compound & space group & system & theory & remark & result \\
\hline
orthorhombic Fe$_{6}$PtNi$_{5}$ & Cmmm & neutral Fe-site vacancy (VFe) (next to 4 Fe, 6 Ni and 2 Pt), 36-atom cell & DFT (PBEsol) & - & density of states within about 0.4 eV of the Fermi level 0.892 states/eV per atom; spin polarisation near the Fermi level -30.16 %; net spin moment of the cell 55.1 μB; largest spin moment on one atom 2.756 μB \\
triclinic Ga$_{5}$Al$_{2}$Sb$_{7}$ & P1 & neutral Sb-site vacancy (VSb) (site 1 of 4), 28-atom cell, from the pure elements & r2SCAN meta-GGA & doubtful: it includes the strain energy of another functional's geometry & formation energy 3.55 eV \\
Rh2PdSn & I4/mmm & neutral Rh vacancy, 32-atom cell & OFR2 & - & density of states within about 0.4 eV of the Fermi level 1.056 states/eV per atom \\
orthorhombic Li$_{2}$SiO$_{3}$ (lithium metasilicate) & Cmc2$_{1}$ & (110)-oriented surface, 4.7 Å film & r2SCAN meta-GGA & - & mean distance to the nearest neighbour 1.684 Å; distance between the film's outermost nuclei 4.738 Å; shortest distance between two atoms 1.573 Å \\
MoIr5Al4 & P4/mmm & neutral Ir vacancy (site 3 of 3), 40-atom cell, from the pure elements & r2SCAN meta-GGA & - & formation energy 1.61 eV \\
CaZn2P2 & P-3m1 & Se substituting for P, 1 in 12 & r2SCAN meta-GGA & - & calculated widest gap near the Fermi level 1.138 eV; calculated gap between filled and empty levels 0.000 eV \\
MgCd2Zn3S6 & P3m1 & - & HSE06 hybrid DFT & - & calculated widest gap near the Fermi level 2.579 eV; calculated gap between filled and empty levels 2.579 eV \\
hexagonal BaCdOS & P6$_{3}$mc & (11$\bar{2}$0)-oriented surface, 6.3 Å film & HISS & - & calculated band gap 3.58 eV \\
Ti2TaW2Mo4 & C2/m & - & rVV10 & - & density of states within about 0.2 eV of the Fermi level 0.745 states/eV per atom \\
tetragonal Fe$_{2}$CrCSn & P4/mmm & Mn replacing Cr (MnCr), 16.7% Mn & DFT-LDA & - & density of states within about 0.4 eV of the Fermi level 0.986 states/eV per atom; spin polarisation near the Fermi level -21.86 %; net spin moment of the cell 15.58 μB; largest spin moment on one atom 1.494 μB \\
monoclinic K$_{2}$VBr$_{6}$ & C2/m & (001)-oriented surface, 11.8 Å film & r²SCAN+D3(BJ)-ATM & - & surface energy 0.15 J/m2 \\
Zr2Ti2NbN5 & R-3m & Sn substituting for Nb, 1 in 4 & r2SCAN meta-GGA & - & density of states within about 0.4 eV of the Fermi level 0.396 states/eV per atom \\
Ta3Ir4Al & P4/mmm & - & DFT (PBEsol) & - & density of states within about 0.4 eV of the Fermi level 0.611 states/eV per atom \\
tetragonal Co$_{4}$AlSi$_{3}$Ge$_{4}$ & I$\bar{4}$2m & - & DFT-LDA & - & density of states within about 0.4 eV of the Fermi level 0.547 states/eV per atom \\
Nb2W2Mo3 & C2/m & (001) surface, 14.1 Å film & DFT (PBEsol) & - & density of states within about 0.2 eV of the Fermi level 0.710 states/eV per atom \\
hexagonal PdCu$_{6}$Zn & P$\bar{6}$m2 & Sn replacing Zn (SnZn), 1 in 6 & r2SCAN meta-GGA & - & lattice constant a 5.189 Å; lattice constant c 4.232 Å; mean distance from the doped site to its 12 nearest neighbours 2.669 Å; change in volume per atom 1.295 % \\